Q: What does r2SCAN+SOC give for ordered Ga₀.₆In₀.₄Bi (space group I4̄m2, tetragonal) (ε_biax = +2.4% in the (100) plane)?
A: The DOS within ~0.2 eV of EF is 0.129 states/eV per atom.

Q: What does r²SCAN give for CuCoLaCa (space group Amm2, orthorhombic)?
A: The DOS within ~0.2 eV of EF is 0.720 states/eV per atom.